Simulation summary

ZrNiGe₂ (#31), +1% biaxial strain in the (010) plane
functional: PBEsol
computed energy band gap: 0.00 eV

Ge₂BiSbS₅ (#160)
functional: r2SCAN
computed energy band gap: 0.00 eV